* surface reaction MoO2F2(ads) + Si(ads) → MoO2F(ads) + SiF(ads) on Mo(110): r²SCAN+rVV10//rev-vdW-DF2 (remark: the same calculation in rev-vdW-DF2 missed its lab check) activation barrier with respect to the separately adsorbed reactants 0.49 eV
* cyclo[C(C(C)(CH2))CCHC(CH2)CHCH](ads) + O(ads) → cyclo[C(C(C)(CH2))CCC(CH2)CHCH](ads) + OH(ads) on Ru(10-15): r²SCAN+rVV10//rev-vdW-DF2 (remark: the same calculation in rev-vdW-DF2 missed its lab check; a lower minimum lies just before the saddle) activation barrier with respect to the separately adsorbed reactants 1.52 eV
* surface reaction CH3CH2OH(ads) + Cl(ads) → CH3CH2O(ads) + HCl(ads) on Ir(111): rev-vdW-DF2 (remark: this method missed its lab check) activation barrier with respect to the separately adsorbed reactants 1.34 eV
* cyclo[CH(O)CHCHCHCH]_ad + O_ad → cyclo[CCH(O)CHCHCH]_ad + OH_ad on the (211) surface of Rh: r²SCAN+rVV10//rev-vdW-DF2 (remark: the same calculation in rev-vdW-DF2 missed its lab check; the slab's lower magnetic state isn't used) activation barrier with respect to the separately adsorbed reactants 1.39 eV